{"formula": "InSb (indium monoantimonide)", "case": "(110) thin film, about 12 Å thick, with N for the outermost Sb", "xc": "r²SCAN", "remark": "doubtful", "average DOS within approximately ±0.2 eV of the Fermi level [states/eV per atom]": 0.396}
{"formula": "HfTeSe", "sg": "P3m1", "case": "S substituting for Se, 1 in 9", "xc": "LDA+SOC", "average DOS within approximately ±0.4 eV of the Fermi level [states/eV per atom]": 0.252}